Calculated properties

1. reaction Al(C2H5)* → Al* + C2H5* on Al-terminated NiAl(100): rev-vdW-DF2 (remark: the barrier may be too low, as DFT didn't follow the whole path) Al-C bond length in the transition state (breaking bond) 2.70 angstrom, abs(ν_imag) at the TS, rigid slab 8 cm-1, net QTAIM charge on the adsorbate in the transition state -0.67 e, ZPE difference between transition state and initial state -0.05 eV